r²SCAN+rVV10 with HSE06 band edges gives F-43m CdTe(110) on I-42d AgGaSe2(101) a valence offset (film less substrate) of 0.365 eV and a conduction offset (film less substrate) of 0.268 eV.
r²SCAN+rVV10 gives Fm-3m LaTe(100) on Fddd BaAu2P4(001) a shortest distance across of 2.81 Å.
r²SCAN+rVV10 gives the P6_3/mmc V2AlC(10-10)/Fm-3m CaTe(100) interface (remark: this method failed a lab check: work of separation) a work of separation of 0.773 J/m².
r²SCAN+rVV10 with HSE06 band edges gives Fm-3m TbAs(100) on Fd-3m Ge(100) (remark: this method failed a lab check: a barrier's change between two metals on one substrate; 4f levels left out) an electron barrier of 0.643 eV and a hole barrier of 0.0284 eV.
r²SCAN+rVV10 gives Fm-3m Al(111) on P63/m Ba4Ta2O9(0001) (remark: this method failed a lab check: work of separation) a work of separation of 0.225 J/m².
dielectric-dependent PBE0 gives the 4H-SiC/a-TaYO4 interface (remark: a learned potential made the glass) a calculated insulator gap of 5.93 eV.
r²SCAN+rVV10 gives the P4_12_12 SiO2(101)/R-3m YOF(0001) interface a work of separation of 2.08 J/m², a shortest distance across of 1.59 Å and an interface dipole of 2.37 eV.
r²SCAN+rVV10 with HSE06 band edges predicts that I4/mmm Ba2HfS4(001) covered by Pm-3m LuPd(110) (remark: this method failed a lab check: a barrier's change between two metals on one substrate) has an electron barrier of -0.817 eV and a hole barrier of 2.44 eV.